## CuCo (#65), at 2 GPa
MACE-MPA-0 (machine-learned potential) results
enthalpy relative to the P3m1 structure: 126.3 meV/atom